crystal & case & method & remark & result \\
\hline
Ru(cod)(CO)3 adsorbed on Ru(0001) & cod: 1,5-cyclooctadiene & rev-vdW-DF2 & a ligand is bound by another atom than usual & minimum Ru(ads)-Ru(surf) bond distance 2.79 angstrom; minimum adsorbate–surface C–Ru distance 2.02 angstrom; minimum adsorbate–surface O–Ru distance 2.19 angstrom; maximum Ru–C bond distance in the adsorbate 2.25 angstrom; length of the longest C-C bond within the adsorbed species 1.54 angstrom; maximum Ru–O bond distance in the adsorbate 2.33 angstrom \\
RuF4 on CsCl-type RuSi(110) terminated by both Ru and Si & - & rev-vdW-DF2 & - & minimum Ru(ads)-Ru(surf) bond distance 2.42 angstrom; minimum adsorbate–surface F–Si distance 1.80 angstrom; adsorbate Ru–F bond length 2.12 angstrom \\